Within r²SCAN molecular dynamics, a recoiling N atom in BN (h-BN structure, bonded to 3 B, 192-atom cell, 0 K, r2SCAN+rVV10 lattice parameters, PKA direction [1 -0.55 -0.45 -0.43] in four-index notation, 45° off-bond, 0.6 Å impact parameter on the N atom 5.0 Å ahead, individual trajectory, recoil energy 24.8 eV) is found to have a time of the highest potential energy of 53.3 fs, a distance of the struck atom from its site (at the highest potential energy) of 2.69 Å, a closest B-B approach in the cell of 2.02 Å, a closest B-N approach in the cell of 1.15 Å and a closest N-N approach in the cell of 1.39 Å.